Calculated properties

1. orthorhombic Mg4Sn3 [Immm], point defect Sn_Mg^{0} (next to 7 Mg and 5 Sn), 35-atom cell, Mg-rich: DFT-PBEsol energy of formation 0.57 eV
2. triclinic ordered In0.875Ga0.125P0.125As0.875 [P1], point defect Va_In^{0} (site 2 of 7), 32-atom cell, from the pure elements: r²SCAN+rVV10 (remark: doubtful: it includes the strain energy of another functional's geometry) energy of formation 3.71 eV
3. trigonal NaBa3Ru2O9 [P-3m1], point defect C_i^{0}, 30-atom cell, from the pure elements: DFT (LDA) (remark: doubtful: it includes the strain energy of another functional's geometry) energy of formation 0.90 eV
4. TaNbO5 [C2], neutral Nb vacancy, 28-atom cell, from the pure elements: vdW-DF (remark: doubtful: it includes the strain energy of another functional's geometry) energy of formation 12.74 eV
5. tetragonal ZrIrIn5 [P4/mmm], point defect Va_Zr^{0}, 28-atom cell, from the pure elements: hybrid DFT (HSE06) (remark: doubtful: it includes the strain energy of another functional's geometry) energy of formation 0.46 eV
6. orthorhombic Nb8Al [Fmmm], point defect Va_Nb^{0} (next to 1 Al and 13 Nb), 36-atom cell, Al-rich: SG4 (remark: doubtful: it includes the strain energy of another functional's geometry) energy of formation 3.17 eV
7. orthorhombic Ga5AlP3Sb3 [Pmm2], point defect Al_P^{0} (site 3 of 3), 24-atom cell, from the pure elements: r²SCAN+D4 (remark: doubtful: it includes the strain energy of another functional's geometry) energy of formation 3.17 eV
8. Lu2Si2O7 [P21/c], neutral He interstitial, 44-atom cell, from the pure elements: r²SCAN+D3(BJ)-ATM (remark: doubtful: it includes the strain energy of another functional's geometry) energy of formation 0.73 eV
9. rhombohedral Ge6C [R3m], point defect Va_Ge^{0} (site 4 of 12), 42-atom cell, C-rich: DFT (r2SCAN) energy of formation 2.48 eV
10. In4Al3Sb7 [Cm], neutral In vacancy (site 1 of 4), 42-atom cell, from the pure elements: DFT (r2SCAN) energy of formation 2.59 eV
11. spinel Sc2MnS4, point defect Li_i^{0}, 28-atom cell, from the pure elements: DFT-PBEsol (remark: not the ground state; doubtful: it includes the strain energy of another functional's geometry) energy of formation -1.06 eV
12. orthorhombic Pd4NiCuSn2 [Pmmm], point defect Va_Sn^{0}, 32-atom cell, from the pure elements: PET-OMAD-S (machine-learned potential) energy of formation 2.64 eV